First-principles data

Compound & Space group & Case & Theory & Remark & Result \\
\hline
(001)-oriented orthorhombic BiSn surface & Cmce & t$_{film}$ = 13.0 Å & r²SCAN & doubtful: it includes the strain energy of another functional's geometry & surface energy σ 0.33 J/m² \\
orthorhombic Ti$_5$W$_3$Si$_6$Ge$_2$ & Pmm2 & - & r²SCAN & - & formation energy per atom -0.27 eV per atom \\